Calculated properties

bare (111) facet of bixbyite-structured In₂O₃, reaction In(acac)3* + 3 H* (on O) → In vacancy holding 3 H + In(acac)3(g) at a top In atom (originally bonded to 5 O), surface area of 1.78 nm² per cell
functional: HSE06-D3(BJ)//r²SCAN+rVV10
remark: not checked against measurements; a state may be metastable; crowded by its periodic images
energy change on desorption of the etch product: 3.35 eV

HfOF₂ in the amorphous phase, reaction HfBr* + 3 F* → Hf vacancy + HfF3Br(g) at a top Hf atom (originally bonded to 6 F), surface area of 1.39 nm² per cell
functional: ωB97M-V//r²SCAN+rVV10
remark: not checked against measurements; one site of one small amorphous model
energy change on desorption of the etch product: 2.97 eV

β-ZrF₄(100) surface, reaction ZrH2* + 2 F* → Zr vacancy + ZrH2F2(g) at a top Zr atom (originally bonded to 6 F), surface area of 1.54 nm² per cell
functional: HSE06-D3(BJ)//r²SCAN+rVV10
remark: not checked against measurements
energy change on desorption of the etch product: 3.29 eV

F-covered amorphous HfO₂ (6.7 F atoms/nm²), reaction Hf(OCH3)2* + 2 F* → Hf vacancy + HfF2(OCH3)2(g) at a top Hf atom (originally bonded to 5 F and 1 O), surface area of 1.19 nm² per cell
functional: r²SCAN+rVV10
remark: not checked against measurements; one patch of a glass that a learned potential made; the surface is metastable, as it has a lower form
energy change on desorption of the etch product: 5.02 eV

clean w-ZnO(10-10), reaction Zn(dmae)2* + 2 H* (on O) → Zn vacancy holding 2 H + Zn(dmae)2(g) (dmae = 2-dimethylaminoethoxide) at a top Zn atom (originally bonded to 3 O), surface area of 1.34 nm² per cell
functional: ωB97M-V//r²SCAN+rVV10
remark: not checked against measurements; crowded by its periodic images
energy change on desorption of the etch product: 4.83 eV

CoCl2(10-14), reaction Co(CH3)* + Cl* → Co vacancy + CoCl(CH3)(g) at a top Co atom (originally bonded to 5 Cl), 1.49 nm² cell
functional: rev-vdW-DF2//r²SCAN+rVV10
remark: not checked against measurements; another spin state is close in energy
energy change on desorption of the etch product: 1.67 eV

β-ZrF₄(100) with one ZrF₄ adunit, reaction Zr(C2H5)* + 3 F* → ZrF3(C2H5)(g) at the added Zr atom (originally bonded to 6 F), surface area of 1.54 nm² per cell
functional: HSE06-D3(BJ)//r²SCAN+rVV10
remark: not checked against measurements
energy change on desorption of the etch product: 2.01 eV

MgCl2(10-14), reaction Mg(OCH3)2* → Mg vacancy + Mg(OCH3)2(g) at a top Mg atom (originally bonded to 5 Cl), 1.56 nm² cell
functional: r²SCAN+rVV10
remark: not checked against measurements
energy change on desorption of the etch product: 4.67 eV

α-AlF₃(11-20), reaction Al(acac)3* → Al vacancy + Al(acac)3(g) at a top Al atom (originally bonded to 5 F), surface area of 1.39 nm² per cell
functional: r²SCAN+rVV10
remark: not checked against measurements; a state may be metastable
energy change on desorption of the etch product: 4.61 eV

bare (111) facet of bixbyite-structured Y₂O₃, reaction Y(HCOO)3* + 3 H* (on O) → Y vacancy holding 3 H + Y(HCOO)3(g) at a top Y atom (originally bonded to 5 O), surface area of 1.94 nm² per cell
functional: rev-vdW-DF2//r²SCAN+rVV10
remark: not checked against measurements; a state may be metastable
energy change on desorption of the etch product: 5.35 eV

fluorinated β-phase Ga₂O₃(010) with 11.6 F per square nanometre, reaction Ga(dmae)2* + F* → Ga vacancy + GaF(dmae)2(g) (dmae = 2-dimethylaminoethoxide) at a top Ga atom (originally bonded to 3 F and 2 O), surface area of 1.37 nm² per cell
functional: ωB97M-V//r²SCAN+rVV10
remark: not checked against measurements; a state may be metastable; the surface is metastable, as it has a lower form
energy change on desorption of the etch product: 5.92 eV

fluorinated α-Al2O3(0001), with 15.3 F per nm², reaction Al(hfac)* + 2 F* → Al vacancy + AlF2(hfac)(g) at a top Al atom (originally bonded to 3 O and 3 F), 1.37 nm² cell
functional: RPBE//r²SCAN+rVV10
remark: not checked against measurements; a state may be metastable
energy change on desorption of the etch product: -0.95 eV

HfF4(100), reaction Hf(acac)* + 3 F* → Hf vacancy + HfF3(acac)(g) at a top Hf atom (originally bonded to 6 F), 1.52 nm² cell
functional: rev-vdW-DF2//r²SCAN+rVV10
remark: not checked against measurements
energy change on desorption of the etch product: 3.51 eV

(10-14)-oriented NiCl₂ surface, reaction Ni(acac)2* → Ni vacancy + Ni(acac)2(g) at a top Ni atom (originally bonded to 5 Cl), surface area of 1.44 nm² per cell
functional: RPBE//r²SCAN+rVV10
remark: not checked against measurements; another spin state is close in energy; its electronic state is in doubt
energy change on desorption of the etch product: -1.13 eV

ZnF₂(110) slab with one more ZnF₂ unit, reaction Zn(CH3)* + F* → ZnF(CH3)(g) at the added Zn atom (originally bonded to 5 F), surface area of 1.65 nm² per cell
functional: rev-vdW-DF2//r²SCAN+rVV10
remark: not checked against measurements
energy change on desorption of the etch product: 1.38 eV

(10-10)-oriented LaCl₃ surface, reaction La* + 3 Cl* → La vacancy + LaCl3(g) at a top La atom (originally bonded to 8 Cl), surface area of 1.96 nm² per cell
functional: HSE06-D3(BJ)//r²SCAN+rVV10
remark: not checked against measurements
energy change on desorption of the etch product: 5.10 eV